Computed values

Compound & Space group & System & Theory & Remark & Maximum zone-center phonon frequency (no LO-TO splitting) [cm^-1] & expt. \\
\hline
cubic strontium fluoride & - & +2% biaxial strain in the (110) plane & PBEsol & without LO-TO splitting & 282 & unstrained SrF2 (fluorite, Fm-3m): highest zone-centre phonon = 383 cm⁻¹ (300 K) \\
Ag2CuMo2 & I4mm & - & EAM (force field) & doubtful: it relaxed to a cell whose proportions differ from the given one's by over 8%; without LO-TO splitting & 204 & - \\
AgBGe & P6_3/mmc & - & LDA & without LO-TO splitting & 696 & - \\
HfO6SnSr2 & I4/m & - & LDA & without LO-TO splitting & 810 & - \\